Computed values

PBE0 run on Sc2AlN3 [I4/mmm], +1.5% [001] uniaxial strain finished: theoretical minimum vertical band gap = 2.206 eV